Computed values

Calculations on the gas-phase fragmentation of precursor ion AlH₂(PH₃)⁺ to product ion AlH₂⁺ and neutral PH₃ with ωB97M-V//ωB97X-D3(BJ) (remark: not checked against measurements) yield a dissociation energy at 0 K of 1.67 eV.
With ωB97M-V//ωB97X-D3(BJ), we obtain for gas-phase fragmentation of the LuBr₂⁻ anion to LuBr⁻ and atomic bromine (remark: not checked against measurements) a dissociation energy at 0 K of 5.33 eV.
Calculations on gas-phase fragmentation of the RuI(CO)₃⁻ anion to Ru(CO)₃⁻ and atomic iodine with ωB97M-V//ωB97X-D3(BJ) (remark: not checked against measurements; unsure, as CCSD(T) disagrees) yield a dissociation energy at 0 K of 3.64 eV.
With ωB97M-V//ωB97X-D3(BJ), we obtain for the gas-phase dissociation Ru(C6H6)(cod)⁻ → Ru(C6H6)⁻ + cod (cod: 1,5-cyclooctadiene) (remark: not checked against measurements; the ion is at best metastable) a dissociation energy at 0 K of 2.76 eV.
With ωB97M-V//ωB97X-D3(BJ), we obtain for the gas-phase dissociation NHEt⁻ → C2H5 + NH⁻ (parent molecule: ethylaminyl radical) (remark: not checked against measurements) a dissociation energy at 0 K of 3.58 eV.
With ωB97M-V//ωB97X-D3(BJ), we obtain for the gas-phase dissociation NbFCl4⁺ → NbCl4 + F⁺ (remark: not checked against measurements) a dissociation energy at 0 K of 11.43 eV.
With ωB97M-V//ωB97X-D3(BJ), we obtain for formation of the InF(NH₂)⁻ product ion from gas-phase InF(NH₂)₂⁻ by NH₂ loss (remark: not checked against measurements) a dissociation energy at 0 K of 1.57 eV.
Calculations on the gas-phase dissociation SiH(SiH3)2⁻ → SiH3SiH⁻ + SiH3 with ωB97M-V//ωB97X-D3(BJ) (remark: not checked against measurements) yield a dissociation energy at 0 K of 3.17 eV.
With ωB97M-V//ωB97X-D3(BJ), we obtain for the gas-phase dissociation Ni(C2Me2)(CO)3⁺ → Ni(C2Me2)(CO)2 + CO⁺ (C2Me2: 2-butyne) (remark: not checked against measurements; the double hybrid and the other functionals disagree) a dissociation energy at 0 K of 7.88 eV.
Calculations on the gas-phase dissociation Ga(SiMe3)Cl2⁻ → Ga(SiMe3)Cl + Cl⁻ with ωB97M-V//ωB97X-D3(BJ) (remark: not checked against measurements) yield a dissociation energy at 0 K of 1.92 eV.
With ωB97M-V//ωB97X-D3(BJ), we obtain for the gas-phase fragmentation of SiCl₂(OH)₂⁺ to Cl⁺ and neutral SiCl(OH)₂ (remark: not checked against measurements) a dissociation energy at 0 K of 6.99 eV.
Calculations on the gas-phase dissociation ZrCl3(NHMe)⁺ → ZrCl2(NHMe) + Cl⁺ with ωB97M-V//ωB97X-D3(BJ) (remark: not checked against measurements) yield a dissociation energy at 0 K of 8.96 eV.